Calculated properties

| Formula | Symmetry | System | Theory | Result |
|---|---|---|---|---|
| Ag<sub>3</sub>Os<sub>5</sub>Er<sub>8</sub> | Pm-3m | - | r2SCAN meta-GGA | heat of formation -0.36 eV per atom |
| GaGdO<sub>3</sub> | Pnma | H<sub>i</sub> defect | r2SCAN meta-GGA | H binding energy (one added atom) -3.11 eV; relaxation volume of one H interstitial 3.0 Å3; change in total magnetization of the cell upon insertion of one H atom 1 Bohr magnetons |
| CuK<sub>17</sub>C<sub>18</sub>O<sub>18</sub>N<sub>18</sub> | C2 | - | r2SCAN meta-GGA | heat of formation -1.09 eV per atom |
| CsLu2CuTeSe3 | Cmc21 | - | r²SCAN+rVV10 | heat of formation -1.53 eV per atom |